First-principles data

chlorinated α-Al2O3(0001), with 5.1 terminal Cl and 5.1 bridging OH per nm², recoil ejection of OH from the surface, kick along the outward normal to the group OH as a whole, which has 3 O-Al bonds to the surface and whose O lies 2.63 Å below the highest atom, 1.37 nm² cell at 0 K
functional: r2SCAN molecular dynamics
remark: not checked against measurements
estimated outward kinetic energy Ek retained by OH after ejection by a recoil of 10.66 eV: 0.70 eV
estimated outward kinetic energy Ek retained by OH after ejection by a recoil of 12.62 eV: 3.35 eV